CuCdAlS3 (Cm) | DFT (r2SCAN) | modulus of rigidity 28 GPa | Young modulus 74 GPa
CsKCoH3 (P-1, No. 2) | DFT (r2SCAN) | volumetric mass density 2.36 g/cm3 | E_compound − E_competing phases 67 meV atom⁻¹ | energy of cohesion 2.40 eV per atom | density of states at the Fermi level 0.16 per eV per atom
RbLi(NO3)2 (Pc, No. 7), start: r²SCAN | GW (G0W0 from r2SCAN) | calculated band gap E_g 7.93 eV
CaGa2P2 (P6_3/mmc, No. 194) | DFT (r2SCAN) | ΔE_f -0.81 eV per atom
Be4P2S (R-3m), (11-23) surface | r2SCAN+rVV10 (remark: perhaps lowered by a distortion) | surface energy per unit area 0.31 J/m²
Sc3WO6 (R-3, No. 148) | r2SCAN+U | calculated smallest direct gap 2.70 eV
MgTi2VN4 (R-3m, No. 166) | DFT-PBEsol (remark: the magnetic order is undecided) | maximum atomic magnetic moment μ_max 0.34 Bohr magnetons | J_s 0.00 T | unsigned degree of spin polarisation at E_F 0.00 % | magnetic energy difference ΔE = E_other − E_FM (lowest-energy other order) -2 meV per magnetic atom
Mn3VTe4 (P6_3/mmc, No. 194) | r2SCAN+rVV10 | volume 23.8 Å^3/atom
BaIr2O5 (P-1, No. 2) | DFT (r2SCAN) | maximum atomic magnetic moment μ_max 0.38 Bohr magnetons | J_s 0.00 T | magnetic energy difference ΔE = E_other − E_FM (lowest-energy other order) -10 meV per magnetic atom
CdPo (P63mc) | G0W0 from HSE06 with spin-orbit coupling | signed inversion gap at the G0W0 level (negative when bands are inverted) -0.67 eV | G₀W₀ margin of the topological class 0.03 eV
CNF5 (P1, No. 1) | r2SCAN+D4 | calculated band gap E_g 6.45 eV
(01-12)-oriented ScNbMn4 surface (R3m, No. 160) | r2SCAN+rVV10 | surface energy per unit area 2.18 J/m²
Li4AsH (Cmc21) | r2SCAN+rVV10 | volume 12.7 Å^3/atom
Co3Ni (P6_3/mmc, No. 194) | r2SCAN with spin-orbit coupling, self-consistent | K (self-consistent r2SCAN+SOC) -0.26 MJ/m³ | magnetocrystalline anisotropy energy (MAE) per magnetic atom from self-consistent r²SCAN calculations -0.017 meV
Ca2MoCu (P2/m, No. 10) | DFT (r2SCAN) (remark: the magnetic order is undecided) | total magnetic moment per atom 0.01 μB/atom
SrMn3HfN5 (Pmmn, No. 59) | DFT (r2SCAN) | volumetric mass density 6.47 g/cm3 | E_compound − E_competing phases 35 meV atom⁻¹ | energy of cohesion 5.15 eV per atom | density of states at the Fermi level 0.09 per eV per atom